{"compound": "2H-MoTe2", "space_group": "P63/mmc", "system": "sheet, 3 layers", "method": "r²SCAN+rVV10", "effective mass of electrons [m_e]": 0.53}